4H-CSi [P6_3mc], Si–Mg defect pair (Si_C–Mg_Si), 4H polytype, charge +4, Cs symmetry by RPBE at r2SCAN's lattice (remark: further local modes may be missing) -> mean Si–C distance (defect Si to 3 C neighbours) 1.847 angstrom